First-principles data

isolated neutral He–Pd diatomic system, lowest-energy state found, zero impact parameter, as a function of c.m. collision energy / scalar-relativistic Hartree-Fock (remark: not checked against measurements) / distance of closest approach (at 1000 eV) 0.2727 Å / distance of closest approach (at 3000 eV) 0.1535 Å
an isolated pair of neutral Pd atoms, lowest electronic state found, head-on collision, by centre-of-mass energy / scalar-relativistic CCSD(T) (remark: not checked against measurements) / distance of closest approach (at 1 eV) 1.994 Å / distance of closest approach (at 3 eV) 1.859 Å / distance of closest approach (at 10 eV) 1.654 Å / distance of closest approach (at 30 eV) 1.435 Å / distance of closest approach (at 100 eV) 1.170 Å / distance of closest approach (at 300 eV) 0.927 Å
isolated neutral Sc–In diatomic system, lowest-energy state found, zero impact parameter, as a function of c.m. collision energy / scalar-relativistic LDA (remark: not checked against measurements) / distance of closest approach (at 1000 eV) 0.601 Å / distance of closest approach (at 3000 eV) 0.4124 Å
isolated neutral Te–Bi diatomic system, lowest-energy state found, zero impact parameter, as a function of c.m. collision energy / scalar-relativistic CCSD(T) (remark: not checked against measurements; lacks spin-orbit coupling, which matters here) / distance of closest approach (at 1 eV) 2.094 Å / distance of closest approach (at 3 eV) 2.031 Å / distance of closest approach (at 10 eV) 1.862 Å / distance of closest approach (at 30 eV) 1.617 Å / distance of closest approach (at 100 eV) 1.318 Å